formula, system, method, shortest O-Rh bond length between adsorbate and surface [Å]
atomic oxygen on the bare Rh(111) surface, coverage of 1.01 nm⁻², r²SCAN+rVV10, 1.97